Simulation summary

When a top Cu atom (originally bonded to 4 Cl) carrying 2 CH3COO (the surface has 2 Cl fewer) on CuCl2(001) facet (1.67 nm² cell) is calculated with r2SCAN+rVV10 (remark: a lower magnetic state may exist), the Bader charge q of the copper atom is 1.11 e, the total net charge on the ligands (Bader) is -1.19 e, the outward shift of the Cu atom is 0.31 Å, the shortest Cu–surface bond length is 2.26 Å and the number of surface bonds retained by the Cu atom is 3.

We ran r2SCAN on Cu replacing Al in luzonite Ga0.75Al0.25As (an ordered alloy) (remark: this charge state isn't settled) and found that its net atomic charge of Cu from Bader analysis, defect charge state 0 is 0.29 e.